First-principles data

Crystal; Case; Functional; Remark; Result
MgO (magnesia); Al–vacancy complex (Al_Mg–V_Mg), charge +1, spin 1, about C2v symmetry, nucleus: Mg with 6 O at 2.05 to 2.14 Å, 2.14 Å from the atom with the most spin, mean of 4 alike; r2SCAN on HSE06 geometries; the sign means little, as η is near 1; ²⁵Mg NQCC -2.22 MHz
amorphous Ga-Zn oxide (Ga:Zn = 2:1); O atom (bonded to 2 Ga and 1 Zn at 1.83 to 2.01 Å) (the lower in coupling of 2 such), defect-free, quenched sample 8; r2SCAN with semicore states; "such values missed their lab check; a learned potential made the glass"; ¹⁷O quadrupole coupling C_Q (eQV_zz/h) 5.01 MHz
Si (silicon); Au–Ga complex (Au_Si–Ga_Si), total spin moment of 1 μB in the -1 charge state and 0 μB in the -2 charge state; DFT-HSE06; such values missed their lab check; "structural relaxation energy of the q = -1 state from the atomic positions of the q = -2 state 0.14 eV; Huang–Rhys factor for lattice relaxation after the charge-state change -2 → -1, evaluated in charge state -1 9.4; effective vibrational energy ħΩ of the charge -1 state along the -1/-2 configuration coordinate 15 meV; structural relaxation energy of the q = -2 state from the atomic positions of the q = -1 state 0.13 eV; Huang–Rhys factor for lattice relaxation after the charge-state change -1 → -2, evaluated in charge state -2 9.1; effective vibrational energy ħΩ of the charge -2 state along the -1/-2 configuration coordinate 15 meV"
an extra Y atom in hydrogenated amorphous carbon (a-C:H) with 36% H; charge +2, Fermi level at mid-gap, mean over cells' lowest sites; DFT-r2SCAN; "not checked against measurements; the glass is a bond-switching model; charge or spin leaves the guest in some cells; the glass settled further in some cells"; "solution energy relative to bulk Y 1.67 eV; insertion energy relative to an isolated Y atom -2.44 eV"
amorphous InZnO_x (In/Zn = 2/1); "In atom (bonded to 5 O; 3.91 Å from the defect) at interstitial H (charge -1; as H on metal; nearest metals Zn at 1.7 Å, In at 1.9 Å, Zn at 2.8 Å, Zn at 3.0 Å and Zn at 3.4 Å)"; DFT-r2SCAN; "not checked against measurements; a learned potential made the glass; usually not the lowest form at this charge; includes a lasting rearrangement of the glass; without the cell's charged background, about 0.2 eV higher per unit of positive charge; with the core hole its sign may differ"; "initial-state chemical shift of the In 1s binding energy from its mean in the defect-free film 0.10 eV; initial-state contribution to the In 1s binding energy shift, referenced to the same atom with no defect present -0.26 eV"
AlN (aluminum nitride); Sc–vacancy complex (Sc_Al–V_N), charge -2, spin 1/2, about C1 symmetry, nucleus: Al with 3 N at 1.95 to 1.98 Å, 2.77 Å from the atom with the most spin; DFT-HSE06; -; "²⁷Al quadrupolar coupling constant -5.66 MHz; η 0.54; spin density integrated over the atom's Voronoi cell 0.171 electrons; integrated s spin density inside the atomic PAW sphere 0.036 electrons; integrated p spin density inside the atomic PAW sphere 0.038 electrons; atomic d spin population ρd (PAW sphere) 0.004 electrons"
ZB ZnO containing 25% lithium and 25% boron (cation basis); zero external stress, random alloy modelled by one Zn24Li12B12O48 SQS; DFT (LDA); not checked against measurements; energy difference from the wurtzite phase, E − E_wurtzite 2.8 meV per formula unit
O vacancy near the interface of SiO2 on Si0.5Ge0.5(001) strained to Si; 5.6 Å from interface 1 in a-SiO2, coordinated by 2 Si; DFT-HSE06; "one site in one model; shallow levels aren't counted"; stable charge state across the Si0.5Ge0.5 band gap 0.00 e